Within SevenNet-l3i5 (machine-learned potential), orthorhombic Sc4CS2 (Cmmm, #65) is found to have a bulk modulus of 71 GPa.
rhombohedral Mg6CdO7 (R-3m, #166) was studied in PET-MAD-S 1.6 (machine-learned potential), where its elastic constant C44 equals 98.17 GPa, its Poisson's ratio (Hill average) equals 0.218, its longitudinal speed of sound in a polycrystal equals 8.286 km/s, its transverse speed of sound in a polycrystal equals 4.976 km/s and its elastic Debye temperature equals 765.5 K.
trigonal Sn3Se4Te2 (P-3m1, #164) was studied in r2SCAN+rVV10, where its density equals 6.045 g/cm³, its mean distance to the nearest neighbour equals 2.779 Å, its lattice constant a equals 3.917 Å, its lattice constant c equals 19.16 Å and its mean distance from the Sn site to its 6 nearest neighbours equals 2.797 Å.
rhombohedral Ga3Al2N3As2 (R3m, #160) was studied in TASK, where its density of states within about 0.2 eV of the Fermi level equals 0.084 states/eV per atom.
rhombohedral CsRbH2 (R3m, #160) was studied in r2SCAN, where its formation energy equals -0.25 eV/atom.
rhombohedral Rb4AgH5 (R-3m, #166) was studied in PET-MAD-S 1.6+D3(BJ) (machine-learned potential) (remark: without LO-TO splitting), where its highest zone-center phonon equals 889 cm-1.
trigonal HfPt2Se5Te (P3m1, #156) was studied in rVV10, where its formation energy equals -0.64 eV/atom.
MgAu3B (Pm-3m) was studied in r2SCAN, where its density of states within about 0.2 eV of the Fermi level equals 0.280 states/eV per atom, its Drude plasma energy (mean over directions) equals 6.320 eV and its resistivity times mean free path, ρλ (mean over directions) equals 12.32 10⁻¹⁶ Ω m².
Within r2SCAN, trigonal Y3AsS2 (P-3m1, #164) is found to have a resistivity from phonons at 300 K (in the basal plane) of 26.21 μΩ cm, a resistivity from phonons at 300 K (along c) of 26.55 μΩ cm, an electron-phonon coupling constant λ of 0.467 and an electrons' mean free path at 300 K of 6.337 nm.
Within r2SCAN, orthorhombic ZnGa2SiN4 (Pmm2, #25) (remark: without LO-TO splitting) is found to have a highest zone-center phonon of 882 cm-1.
monoclinic Mg2SnO4 (C2/m, #12) was studied in PBEsol, where its lowest optical phonon at the zone centre (negative if imaginary) equals 173.9 cm⁻¹, its mean electronic relative permittivity equals 3.422 and its long-wavelength refractive index (mean over directions) equals 1.850.
Within HSE06, rhombohedral MgIn2HfO6 (R3, #146) (-4.5% uniaxial strain parallel to [11-20]) is found to have a lattice constant a of 5.409 Å, a lattice constant c of 14.60 Å, a density of 7.369 g/cm³, a mean distance to the nearest neighbour of 2.045 Å, a shortest distance from Mg to its first shell of neighbours of 2.016 Å and a longest distance from Mg to its first shell of neighbours of 2.288 Å.
tetragonal CdZn2Ga (P4/mmm, #123) was studied in HISS, where its lowest optical phonon at the zone centre (negative if imaginary) equals 47.76 cm⁻¹.
tetragonal TaRu5Si4 (P4/mmm, #123) (biaxial ε_∥ = -1.5%, (110) plane) was studied in GAM (remark: doubtful), where its energy relative to the unstrained cell equals 9.929 meV/atom.
MgGeN2 (R-3m) was studied in PBEsol+D3 (remark: doubtful: it includes the strain energy of another functional's geometry), where its formation energy equals -0.61 eV/atom.
monoclinic CaMgSc4In6 (C2/m, #12) was studied in HSE06, where its calculated band gap equals 0.00 eV.
Within r2SCAN-L, hexagonal HfNiP (P-6m2, #187) (biaxial ε_∥ = -2.4%, (0001) plane) is found to have a volume of 14.0 Å³/atom.
Ba2CuSe3 (Immm) was studied in optB88-vdW, where its density of states within about 0.2 eV of the Fermi level equals 0.146 states/eV per atom.
rhombohedral Ca3Zn3BiSb2H3 (R3, #146) was studied in r2SCAN, where its lattice constant a equals 7.554 Å, its lattice constant c equals 14.56 Å, its density equals 5.345 g/cm³ and its mean distance to the nearest neighbour equals 2.120 Å.
Au2Cu2InSn (I4mm) was studied in HSE06 (remark: without LO-TO splitting), where its highest zone-center phonon equals 171 cm-1.
orthorhombic Cd4Al (Immm, #71) was studied in LDA, where its formation energy equals 0.06 eV/atom.
monoclinic KNaLi2Be4Sb3P (Cm, #8) was studied in PBEsol, where its formation energy equals -0.26 eV/atom.
orthorhombic CsRbSbF5 (Amm2, #38) (biaxial ε_∥ = +1.6%, (100) plane) was studied in r2SCAN, where its longest distance from Rb to its first shell of neighbours equals 3.443 Å and its strain normal to the (100) plane equals -1.341 %.
Within rSCAN, cubic HfAuZn2 (Fm-3m, #225) is found to have a calculated band gap of 0.00 eV.